DFT results

Calculations on OsSbTa(110) surface (#216) (6.5 Å film) with DFT (PBEsol) yield a specific surface energy of 2.20 J/m².

With MACE-MPA-0 (machine-learned potential), we obtain for a neutral Ru-on-Sc antisite (next to 4 Pt and 4 Ru) in Sc3Ru2Pt (P-3m1) (36-atom cell, from the pure elements) an E$_{form}$ of 2.65 eV.

Calculations on the (010) surface of La6Ag5Al (Cmmm) (8.0 Å film) with DFT (PBEsol) yield a specific surface energy of 0.83 J/m².

Calculations on a neutral carbon vacancy (VC) in CSn$_2$Y$_4$ (#139) (35-atom cell) with r2SCAN meta-GGA (remark: doubtful: the moment doesn't fit the electron count, so bands are partly filled on this k-mesh) yield a total spin moment m$_s$ of the cell of 1.153 Bohr magnetons and a maximum site-projected spin moment of 0.073 Bohr magnetons.

With DFT (PBEsol), we obtain for Ag$_4$Au$_5$Ge(101) surface (#123) (8.6 Å film) an electronic density of states near the Fermi level (within about 0.2 eV) of 0.339 states/eV per atom.

With GAM, we obtain for Co$_3$FeNi$_8$(10$\bar{1}$0) surface (#162) (11.0 Å film) a net magnetic moment μ of 1.14 μB/atom.

With PET-OMAD-S (machine-learned potential), we obtain for a zirconium-on-titanium substitution (ZrTi) in PdSnTi$_6$ (#200) (1 in 24) a ΔE$_{sub}$ of 0.14 eV.

With DFT (PBEsol), we obtain for Hf$_2$MoZn$_2$(100) surface (#65) (3.6 Å film) a work function Φ of 3.59 eV.

With r2SCAN meta-GGA, we obtain for a neutral copper vacancy (VCu) in Al$_4$CoCuNi$_2$ (#99) (32-atom cell) (remark: doubtful) a total spin moment m$_s$ of the cell of 2.553 Bohr magnetons.

Calculations on BaGe$_2$Mg$_2$(100) surface (#139) (4.6 Å film) with rVV10 yield a specific surface energy of 0.82 J/m².

With BEEF-vdW, we obtain for a neutral niobium vacancy (VNb) in NbScSi (#129) (24-atom cell) (remark: doubtful: the average over energy may be far from the value at the Fermi level itself, and can even change the other way) an electronic density of states near the Fermi level (within about 0.4 eV) of 0.811 states/eV per atom.

With HSE06 hybrid DFT, we obtain for S substituting for As (site 1 of 4) in CdIn4As4Se (R3m) (1 in 16) a calculated largest gap near E$_F$ of 0.371 eV and a calculated energy separation between the highest filled and lowest empty states of 0.000 eV.

With DFT (PBEsol), we obtain for Co$_2$Ni$_5$Pt$_2$ (#12) a formation energy from the elements of -0.04 eV atom⁻¹.

With DFT (PBEsol), we obtain for the (101) surface of AuAl (I4/mcm) (10.5 Å film) a specific surface energy of 1.15 J/m².

Calculations on a sulfur-on-iodine substitution (SI) in a sheet of Ca$_2$I$_6$Mn (1 in 24) with r2SCAN meta-GGA (remark: doubtful) yield an ionization potential of 6.46 eV.

Calculations on I$_2$La$_2$Pb (#164) with r2SCAN+D3(BJ) yield an a of 4.651 angstrom and a c-axis lattice parameter of 10.89 angstrom.